Task: estimate the DFT-r2SCAN result for VCuSn4 [P4/mcc, No. 124].
Answer: density of electronic states at ε_F 0.52 per eV per atom

Task: estimate the DFT-r2SCAN result for LaPtIn6 [P4/mmm, No. 123].
Answer: closest In–In contact distance 2.70 Å, shortest Pt–In distance 2.79 Å and shortest La–In distance 3.58 Å

Q: What does r²SCAN shifted to the HSE06 gap give for Na4PbS4 [P-421c, No. 114]?
A: The ordinary index n_o at 589 nm (E ⊥ c) is 2.36 and the n_c(589 nm) is 2.42.

Q: What does DFT-r2SCAN give for La2Rh2Ga [C2/c, No. 15]?
A: The atomic volume is 22.0 Å^3/atom.